Simulation summary

the low-BaSi2O5(100)/trigonal CaI2(0001) heterojunction was studied in r2SCAN+rVV10 with HSE06 band edges, where its valence-band offset (film minus the substrate) equals 0.600 eV and its conduction-band offset (film minus the substrate) equals 3.00 eV.